Simulation summary

According to HSE06, ZnInON in Pca21 (carriers: electrons) (remark: or more) has a smallest HSE06 direct gap between the first and second conduction bands near the band edge of 3 eV.